ordered LiCl0.75Br0.25 (R-3m, No. 166) by PBE → a 3.707 Å, lattice parameter c 36.27 Å, ρ_calc 2.470 g/cc, mean distance to the closest neighbouring atom 2.608 Å, shortest interatomic distance d_min 2.595 Å
Be3Te2S (Cc, No. 9), Li-for-Be substitution (site 3 of 3), 1 of 18 replaced by r²SCAN → a 6.643 Å, lattice parameter b 11.56 Å, lattice parameter c 6.626 Å, mean nearest-neighbor distance dNN of the dopant site 2.256 Å, atomic volume change ΔΩ/Ω0 1.074 %
ordered GeS1.5Se0.5, Te-for-S substitution (site 2 of 3) in a sheet, 1 of 18 replaced by PBE → a 3.510 Å, lattice parameter b 6.070 Å, thickness between the outermost atoms 3.392 Å, average distance from the dopant site to its 3 nearest neighbors 2.757 Å, change in the in-plane area per atom 1.088 %
vacancy-ordered double perovskite Rb2PdCl6, K-for-Rb substitution, 1 of 8 replaced by r²SCAN → a 9.917 Å, average distance from the dopant site to its 12 nearest neighbors 3.483 Å, atomic volume change ΔΩ/Ω0 -0.693 %
Pb2HfTiO6 (Pmm2) by PBE → a 4.054 Å, lattice parameter b 8.012 Å, lattice parameter c 4.287 Å
PtInGa intermetallic (F-43m, No. 216) by PBEsol → a 6.167 Å
α-Si3N4 (P31c), O substituting for N (site 4 of 4), 1 in 16 by PBE → a 7.840 Å, lattice parameter c 5.673 Å, average distance from the dopant site to its 3 nearest neighbors 1.818 Å, atomic volume change ΔΩ/Ω0 1.027 %
bismuth ruthenium oxide BiRuO3 (R3c, No. 161), Sn-for-Bi substitution, 1 of 6 replaced by PBEsol → a 5.724 Å, lattice parameter c 12.30 Å, average distance from the dopant site to its 6 nearest neighbors 2.289 Å, atomic volume change ΔΩ/Ω0 -1.299 %